Simulation summary

## reaction Mo(PhEt)* → Mo* + PhEt* on Mo(110) precovered with 8.0 O per nm², 1.12 nm² cell, PhEt: ethylbenzene
r2SCAN+rVV10//rev-vdW-DF2 results
remark: the same calculation in rev-vdW-DF2 missed its lab check on clean surfaces' barriers; the layer rearranges into a higher form than its reference, and a lower one may exist; only an estimate, as no saddle converged
reverse E_a relative to isolated adsorbed products: 1.90 eV